At the DFT (r2SCAN) level, NaLiPdSe2 (space group Cmc21, no. 36) shows a Li NQCC (absolute value) of 0.083 MHz and a highest-frequency Li NQR line of 0.042 MHz. At the r2SCAN+rVV10 level, C14H13CuN3OS (space group P-1, no. 2) shows an O NQCC (absolute value) of 7.31 MHz, a highest-frequency O NQR line of 2.08 MHz, an electric field gradient Vzz at S of 20.1 ×10²¹ V/m², a (Vxx − Vyy)/Vzz at the S site of 0.11, a S NQCC (absolute value) of 33.7 MHz and a highest-frequency S NQR line of 16.9 MHz. At the DFT (r2SCAN) level, La2TaNbN5 (space group Cmc21) shows a Nb NQCC (absolute value) of 52.3 MHz and a highest-frequency Nb NQR line of 8.64 MHz. According to DFT (r2SCAN), Hf3Zr2In2 (space group C2/m, no. 12) has an In NQCC (absolute value) of 115 MHz and a highest-frequency In NQR line of 18.2 MHz. According to DFT (r2SCAN), Ti3Fe3N (space group Fd-3m, no. 227) has a N NQCC (absolute value) of 0.080 MHz and a highest-frequency N NQR line of 0.060 MHz. According to DFT (r2SCAN), SrZrWO6 (space group P-31c, no. 163) has a Zr NQCC (absolute value) of 17.1 MHz, a highest-frequency Zr NQR line of 5.14 MHz, an electric field gradient Vzz at W of 0.37 ×10²¹ V/m², a (Vxx − Vyy)/Vzz at the W site of 0.00, an electric field gradient Vzz at O of -1.28 ×10²¹ V/m² and a (Vxx − Vyy)/Vzz at the O site of 0.92. At the r2SCAN+rVV10 level, BaSr3Pd (space group Pc, no. 7) shows a Pd NQCC (absolute value) of 41.2 MHz and a highest-frequency Pd NQR line of 12.1 MHz. At the r2SCAN+U level, CsNa2NpI8 (space group P2/m, no. 10) shows a Na NQCC (absolute value) of 0.870 MHz and a highest-frequency Na NQR line of 0.437 MHz. At the DFT (r2SCAN) level, SrAlF5 (space group P212121) shows an Al NQCC (absolute value) of 5.54 MHz and a highest-frequency Al NQR line of 1.66 MHz. At the DFT (r2SCAN) level, Sr10MgRu4O20 (space group I4/m, no. 87) shows a Ru NQCC (absolute value) of 54.8 MHz and a highest-frequency Ru NQR line of 15.3 MHz. At the DFT (r2SCAN) level, Ca2MgZn7 (space group P-4m2) shows a Mg NQCC (absolute value) of 2.87 MHz and a highest-frequency Mg NQR line of 0.860 MHz. At the r2SCAN+rVV10 level, Na2ScGaI6 (space group R3, no. 146) shows a Ga NQCC (absolute value) of 0.089 MHz and a highest-frequency Ga NQR line of 0.044 MHz. At the DFT (r2SCAN) level, V2Ir3Ga (space group P4/mmm) shows a Ga NQCC (absolute value) of 12.0 MHz and a highest-frequency Ga NQR line of 6.01 MHz. According to DFT (r2SCAN), CaLaNi6Pt2B2 (space group P6/mmm, no. 191) has a La NQCC (absolute value) of 133 MHz, a highest-frequency La NQR line of 28.6 MHz, an electric field gradient Vzz at Ni of 2.70 ×10²¹ V/m², a (Vxx − Vyy)/Vzz at the Ni site of 0.95, a Ni NQCC (absolute value) of 10.6 MHz and a highest-frequency Ni NQR line of 6.03 MHz. At the DFT (r2SCAN) level, Ti2NbP (space group Pnma, no. 62) shows a Nb NQCC (absolute value) of 20.4 MHz, a highest-frequency Nb NQR line of 3.38 MHz, an electric field gradient Vzz at P of 1.64 ×10²¹ V/m² and a (Vxx − Vyy)/Vzz at the P site of 0.26. According to DFT (r2SCAN), Nb4NiSi (space group I422) has a Ni NQCC (absolute value) of 4.71 MHz, a highest-frequency Ni NQR line of 2.35 MHz, an electric field gradient Vzz at Si of 2.04 ×10²¹ V/m² and a (Vxx − Vyy)/Vzz at the Si site of 0.00. According to DFT (r2SCAN), WMoCr (space group I4mm, no. 107) has a Cr NQCC (absolute value) of 2.11 MHz and a highest-frequency Cr NQR line of 1.05 MHz. According to r2SCAN+rVV10, CsUTiTe5 (space group Pmma, no. 51) has a Ti NQCC (absolute value) of 17.3 MHz and a highest-frequency Ti NQR line of 3.70 MHz. According to r2SCAN+rVV10, KTaSe3 (space group P63mc, no. 186) has a Ta NQCC (absolute value) of 719 MHz, a highest-frequency Ta NQR line of 154 MHz, an electric field gradient Vzz at Se of 13.0 ×10²¹ V/m² and a (Vxx − Vyy)/Vzz at the Se site of 0.57. According to DFT (r2SCAN), PdAlO2 (space group R-3m, no. 166) has an O NQCC (absolute value) of 3.54 MHz and a highest-frequency O NQR line of 1.06 MHz. According to DFT (r2SCAN), TbPd2Ga (space group Pnma) has a Ga NQCC (absolute value) of 20.6 MHz and a highest-frequency Ga NQR line of 10.3 MHz. According to DFT (r2SCAN), CaLa2Pd9 (space group R-3m) has a La NQCC (absolute value) of 11.4 MHz and a highest-frequency La NQR line of 2.44 MHz. At the DFT (r2SCAN) level, Li3Ca2TaO6 (space group C2/m, no. 12) shows a Ta NQCC (absolute value) of 307 MHz and a highest-frequency Ta NQR line of 60.7 MHz. According to DFT (r2SCAN), Ti2Rh9Zn (space group P4/mmm, no. 123) has a Zn NQCC (absolute value) of 2.75 MHz and a highest-frequency Zn NQR line of 0.825 MHz. According to DFT (r2SCAN), ZnInAl (space group P21/m, no. 11) has an In NQCC (absolute value) of 116 MHz, a highest-frequency In NQR line of 18.3 MHz, an electric field gradient Vzz at Al of -2.02 ×10²¹ V/m², a (Vxx − Vyy)/Vzz at the Al site of 0.91, an Al NQCC (absolute value) of 7.17 MHz and a highest-frequency Al NQR line of 1.93 MHz. At the r2SCAN+U level, ZnNiScO4 (space group C2/c, no. 15) shows a Ni NQCC (absolute value) of 14.0 MHz, a highest-frequency Ni NQR line of 7.04 MHz, an electric field gradient Vzz at Sc of -2.94 ×10²¹ V/m², a (Vxx − Vyy)/Vzz at the Sc site of 0.15, a Sc NQCC (absolute value) of 15.7 MHz and a highest-frequency Sc NQR line of 3.35 MHz. According to DFT (r2SCAN), SmNi2Ge2 (space group I4/mmm) has a Ge NQCC (absolute value) of 40.4 MHz and a highest-frequency Ge NQR line of 6.73 MHz. According to DFT (r2SCAN), CaPd3Ga2 (space group P6/mmm, no. 191) has a Pd NQCC (absolute value) of 98.9 MHz, a highest-frequency Pd NQR line of 29.6 MHz, an electric field gradient Vzz at Ga of -7.88 ×10²¹ V/m², a (Vxx − Vyy)/Vzz at the Ga site of 0.00, a Ga NQCC (absolute value) of 32.6 MHz and a highest-frequency Ga NQR line of 16.3 MHz. According to DFT (r2SCAN), Y2GaAl (space group P21/m, no. 11) has an Al NQCC (absolute value) of 3.96 MHz and a highest-frequency Al NQR line of 1.13 MHz. At the DFT (r2SCAN) level, Ba2In4GaSn3 (space group P-4m2, no. 115) shows a Ga NQCC (absolute value) of 23.6 MHz and a highest-frequency Ga NQR line of 11.8 MHz. At the r2SCAN+rVV10 level, CsTiPSe5 (space group P-1) shows a Ti NQCC (absolute value) of 15.8 MHz, a highest-frequency Ti NQR line of 3.32 MHz, an electric field gradient Vzz at P of -1.97 ×10²¹ V/m² and a (Vxx − Vyy)/Vzz at the P site of 0.79. At the DFT (r2SCAN) level, V2CoGa (space group P4/mmm) shows a Co NQCC (absolute value) of 44.0 MHz, a highest-frequency Co NQR line of 9.42 MHz, an electric field gradient Vzz at Ga of -4.23 ×10²¹ V/m², a (Vxx − Vyy)/Vzz at the Ga site of 0.00, a Ga NQCC (absolute value) of 17.5 MHz and a highest-frequency Ga NQR line of 8.74 MHz.